Simulation summary

Calculations on an O atom (neighbours Ga at 1.81 Å (which has 4 O), Zn at 1.89 Å (4 O), Zn at 1.93 Å (4 O)) in a-InGaZnO4 at a low density of 4.75 g/cm³ (pristine structure from quench run 8, 1 eV line broadening, absolute energy scale set by the measured peak of ZnO) with r2SCAN with a full core hole (remark: such values missed their lab check; a learned potential made the glass) yield an oxygen K-edge photoabsorption onset (defined by σ reaching 0.25 Mb) of 532.16 eV, a center of mass of the O K-edge XAS spectrum between 528 and 548 eV of 538.66 eV, an O K-edge XAS peak position (1st of 4 peaks) of 535.2 eV, an energy position of oxygen K-edge XANES peak 2 of 4 of 538.0 eV, an O K-edge XANES peak position (peak 3 of 4) of 541.9 eV and a 4th peak energy in O K-XANES (of 4 peaks) of 545.4 eV.